Computed values

## adsorbate-free Al(111), O atom (bonded to 3 Al of the surface) of reacted NO (split into N (on Al) and O (on Al)), surface coverage 0.91 nm⁻²
r2SCAN on r2SCAN+rVV10 geometries results
remark: other products may be lower
ground-state QTAIM charge of O: -1.76 e
Bader charge of O with the core hole (hole charge included): -1.07 e
Bader electron gain ΔN of the adsorbate in response to core ionization (overestimates the transferred charge): 0.33